According to RPBE on rescaled rev-vdW-DF2 geometries, Sn in place of one Mo atom 1.4 Å below the Mo(100) surface (remark: the same calculation in rev-vdW-DF2 missed its lab check on pure metals) has a substitutional defect formation energy with chemical potentials from solid α-Sn and solid Mo of 0.60 eV and a segregation energy relative to the equivalent site 4.6 Å below the surface (negative if this site is favored) of -0.55 eV. At the rev-vdW-DF2 level, substitutional Cu at the Mo site 3.1 Å below the Si-terminated (112) surface of tetragonal MoSi$_{2}$ (remark: this method missed its lab check on pure metals) shows a Cu_Mo defect formation energy with chemical potentials from solid Cu and solid Mo of 2.37 eV and a segregation energy relative to the equivalent site 5.0 Å below the surface (negative if this site is favored) of -0.48 eV.